1. a Si dangling bond (backed by one Ge, one O and one Si) near the interface of HfO2/SiO2 on Si0.75Ge0.25(001) strained to Si, 0.6 Å into the Si0.75Ge0.25 from interface 1, the upper (001) face of Si0.75Ge0.25 against SiO2, total charge 0, reaction: Si-F → bare Si + F in a nearby bond: HSE06 hybrid DFT (remark: one path at one site in one model; more than one step, with one saddle converged; a lower spin state wasn't relaxed; not checked against measurements) forward barrier 3.02 eV, reverse barrier 0.71 eV